compound & space group & system & method & result \\
\hline
spinel magnesium indium oxide & - & - & HSE06 & calculated E$_{g}$ (direct) 3.54 eV; calculated band-gap energy (incl. SOC) 3.54 eV \\
CaTe$_{2}$O$_{5}$ & #60 & - & HSE06 & calculated E$_{g}$ (direct) 3.90 eV \\
CsPtAu2Ga4 & P4/mmm & - & r2SCAN+rVV10 & bulk modulus B 33 GPa \\
InTaO$_{3}$ & #12 & (001) surface & r2SCAN & γ$_{surf}$ 0.2 J m⁻² \\
CsGaTeS & C2/c & - & HSE06 & calculated bandgap energy 3.1 eV \\
Ba8MgSc3Nb4O24 & Pm-3m & - & r2SCAN & ΔH$_{f}$ -3.3 eV per atom \\
Mg$_{4}$Se$_{3}$S & #215 & - & r2SCAN+rVV10 & ΔH$_{f}$ -1.5 eV per atom \\
CaMg$_{34}$B$_{70}$ & #175 & - & r2SCAN & ΔH$_{f}$ -0.2 eV per atom \\